Simulation summary

hydrogen interstitial (H_i) in amorphous In-Ga oxide with In:Ga = 2:1, independent structural model 6 with 180 atoms by DD-PBE0 (remark: a learned potential made the glass; the activation energy is too high, to judge by measurements) -> long-range migration enthalpy Em from the ground-state site, q = +1 1.49 eV